DFT results

r2SCAN+rVV10 predicts that Ba$_{2}$LaInS$_{5}$ (Cmc2$_{1}$, No. 36) (T = 300 K) has a lattice component of thermal conductivity (κ$_{l}$) of 1.4 W/(m·K), an isotopically pure lattice thermal conductivity of 1.4 W/(m·K), a κ$_{L}$ at 100 nm grain size of 1.1 W/(m·K), a phononic thermal diffusivity of 0.96 mm²/s, an isochoric volumetric heat capacity of 1.41 MJ/(m³ K) and a heat-capacity-weighted relative anharmonic linewidth (% of phonon frequency) of 2.9.

r2SCAN+rVV10 gives patronite VS4 (C2/c) (at 300 K) a κ$_{L}$,a of 14 W/(m·K), a κ$_{L}$,b of 1.1 W/(m·K) and a c-axis lattice thermal conductivity of 1.8 W/(m·K).